First-principles data

Compound	Symmetry	Case	Functional	Remark	Result
Cu	Fm-3m	Rh-F complex formed by replacing two Cu atoms with one Rh and one F, 108-site supercell, 2.97 Å apart, on lattice sites 2.53 Å apart, sharing no host neighbours	PBEsol on rescaled r2SCAN geometries	the same calculation in r2SCAN missed its lab check on indium's pairs in Cu and Ag	binding energy (positive if they attract) -0.136 eV
Mo	Im-3m	Al-Ti complex formed by replacing two Mo atoms with one Al and one Ti, 108-site supercell, 2.77 Å apart, on lattice sites 2.73 Å apart, sharing no host neighbours	PBEsol on rescaled r2SCAN geometries	the same calculation in r2SCAN missed its lab check on indium's pairs in Cu and Ag	binding energy (positive if they attract) -0.214 eV
one P atom on free-standing monolayer 1H-WS2 with two S vacancies, one in each face and as close as they can be	-	-	HSE06-D3(BJ) on r2SCAN+rVV10 geometries	barely checked against measurements	binding energy (at its deepest site, against the free atom, positive if bound) 5.00 eV; energy relative to an adatom on the pristine sheet (at its deepest site) -4.32 eV
Ru	P63/mmc	Cl-N pair (Cl off-centre on a vacant Ru site and interstitial N), 96-site supercell, 4.41 Å apart, sharing 1 host neighbour, Cl beside 4 Ru, N beside 5 Ru	r2SCAN meta-GGA	not checked against measurements; may include binding to the vacancy beside Cl; the interaction reaches far, so further shells and periodic images may matter; may not be converged with the k-mesh	binding energy (positive if they attract) 0.109 eV
Ir	Fm-3m	Mn_Ir + C_i defect complex, 108-site supercell, 3.37 Å apart, sharing 3 host neighbours, C beside 6 Ir	r2SCAN meta-GGA	not checked against measurements	binding energy (positive if they attract) 0.171 eV
Al	Fm-3m	Si-O pair (Si on Al's site and interstitial O), 108-site supercell, 4.41 Å apart, sharing 1 host neighbour, O beside 4 Al	PBEsol on rescaled r2SCAN geometries	not checked against measurements	binding energy (positive if they attract) -0.003 eV
RuAl	Pm-3m	pair of carbon and hydrogen interstitials, CsCl type structure, 108-site supercell, 3.72 Å apart, sharing no host neighbours, C beside 2 Al and 4 Ru, H beside 2 Ru and 2 Al	r2SCAN meta-GGA	not checked against measurements	binding energy (positive if they attract) 0.010 eV
NiSi	Pnma	carbon-oxygen complex with each atom occupying its own nickel vacancy in an off-centre position, MnP type structure, 96-site supercell	r2SCAN meta-GGA	not checked against measurements; may include binding to the vacancies beside the guests; the two sharing one site, which wasn't tried, may be lower; the interaction reaches far, so further shells and periodic images may matter	binding energy (of the most stable configuration found, positive if they attract) 1.510 eV